{"formula": "Bi2S2Se", "sg": "R-3m", "xc": "rVV10", "wavenumber of the lowest-lying optical phonon at the Brillouin zone centre (negative if imaginary) [1/cm]": 41.41}
{"formula": "Pt₃SnS₂Se₆", "sg": "Pm", "xc": "rVV10", "density of states within about 0.4 eV of the Fermi energy [states/eV per atom]": 0.165}
{"formula": "trigonal BaSi₂", "sg": "P3̄m1", "xc": "rVV10", "density of states within about 0.4 eV of the Fermi energy [states/eV per atom]": 0.320}
{"formula": "β-Co2As2O7", "sg": "C2/m", "case": "(110) surface, 9.9 Å film", "xc": "HLE16", "net magnetic moment μ [Bohr magnetons per atom]": 0.55}
{"formula": "VMg₂Br₆", "sg": "C2/m", "xc": "rev-vdW-DF2", "remark": "doubtful: differences from other cells or methods may come from unequal k-meshes, smearings or other settings", "electron effective mass [m_0]": 1.70}
{"formula": "(101̄1)-oriented Zn₂CaSb₂ surface", "sg": "P3̄m1", "case": "film 6.8 angstroms in thickness", "xc": "DFT-PBEsol", "ionization energy [eV]": 4.29}
{"formula": "CaCoMnGe2", "sg": "I-4m2", "xc": "DFT-PBEsol", "density of states within about 0.2 eV of the Fermi energy [states/eV per atom]": 0.506, "spin polarization near EF [%]": -21.10, "VRH shear modulus G [GPa]": 55.90, "Young's modulus (Voigt–Reuss–Hill average) [GPa]": 141.3, "elastic stiffness constant C11 [GPa]": 163.8, "elastic stiffness constant C12 [GPa]": 53.29}
{"formula": "(010)-oriented V₂Sc₂O₇ surface", "sg": "C2/m", "case": "film 13.3 angstroms in thickness", "xc": "hybrid DFT (HSE06)", "surface energy [J/m2]": 1.08}